Formula & System & Theory & Remark & Result \\
\hline
model 2 of an amorphous SiO2 film on amorphous InGaZnO4 & In atom (bonded to 5 O at 2.09 to 2.29 Å; 3.7 Å from the defect's centre; 0.4 Å into the amorphous InGaZnO4 from the interface) at an O vacancy with added H (charge +1; 2.8 Å into the amorphous SiO2 from the interface) in a stack & r2SCAN ΔSCF on HSE06 geometries & atoms' shifts narrowly missed their lab check; one small model of the interface; atoms move off their sites & core-level In 3d binding-energy shift (relative to the same atom without the defect) 0.81 eV \\
amorphous oxide with a metal composition of In:Ga:Zn = 10:1:1 & In atom (neighbours O at 2.06, 2.08, 2.09, 2.09 and 2.38 Å; nearest metal In at 3.11 Å; 2.36 Å from the defect) at an O vacancy (charge +2; the missing O was bonded to 4 In; nearest metals In at 2.1 Å, In at 2.4 Å, In at 2.6 Å, In at 2.6 Å and Zn at 3.4 Å) & HSE06 ΔSCF on r2SCAN geometries & not checked against measurements; a learned potential made the glass; without the cell's charged background, about 0.2 eV higher per unit of positive charge & core-level In 3d binding-energy shift (relative to its element's mean in the defect-free film) 0.32 eV \\
amorphous oxide with a metal composition of In:Ga:Zn = 2:1:1 & In atom (with a share of the trapped electrons; neighbours O at 2.18, 2.20, 2.22 and 2.23 Å; nearest metal In at 3.09 Å; 2.04 Å from the defect) at an O vacancy (charge 0; the missing O was bonded to 3 In and 1 Zn; nearest metals In at 1.8 Å, In at 2.0 Å, Zn at 2.1 Å, In at 2.6 Å and Ga at 3.3 Å) & r2SCAN ΔSCF & not checked against measurements; a learned potential made the glass & core-level In 3d binding-energy shift (relative to its element's mean in the defect-free film) -0.22 eV \\
a-InGaZnO4 (cooling rate 270 K/ps) & In atom (neighbours O at 2.16, 2.20, 2.21, 2.28 and 2.47 Å; H at 1.73 Å; nearest metal Zn at 2.81 Å; 1.73 Å from the defect) at an O vacancy holding two H (charge 0; as two H on metals; the missing O was bonded to 1 In, 1 Ga and 2 Zn; nearest metals Ga at 1.9 Å, Zn at 2.1 Å, Zn at 3.1 Å, In at 3.3 Å and In at 3.4 Å) & HSE06 ΔSCF on r2SCAN geometries & not checked against measurements; a learned potential made the glass; includes a lasting rearrangement of the glass & core-level In 3d binding-energy shift (relative to its element's mean in the defect-free film) -0.20 eV \\